{"formula": "monoclinic ordered Sc₂Se₀.₅Te₂.₅", "sg": "Cm", "xc": "rVV10", "CBM effective mass [m_0]": 0.66}
{"formula": "InGaAl2N4", "sg": "P-6m2", "case": "at 4 GPa", "xc": "r2SCAN+D3(BJ)-ATM+SOC", "CBM effective mass [m_0]": 0.20}
{"formula": "In5AlP6", "sg": "Pm", "xc": "GGA-PBE", "CBM effective mass [m_0]": 0.07}
{"formula": "orthorhombic HfWO₅ (hafnium tungsten oxide)", "sg": "Pmn2₁", "xc": "r2SCAN meta-GGA", "CBM effective mass [m_0]": 0.77}
{"formula": "SnGeSi2O8", "sg": "C2", "xc": "MS2", "CBM effective mass [m_0]": 0.59}
{"formula": "defect chalcopyrite HgGa₂Se₄", "case": "+2% biaxial strain in the (001) plane", "xc": "r2SCAN meta-GGA", "CBM effective mass [m_0]": 0.14}
{"formula": "orthorhombic Cs₂SiP₂", "sg": "Ibam", "xc": "GGA-PBEsol", "CBM effective mass [m_0]": 0.54}
{"formula": "vacancy-ordered double perovskite Cs₂SnCl₆", "xc": "GGA-PBEsol", "CBM effective mass [m_0]": 0.55}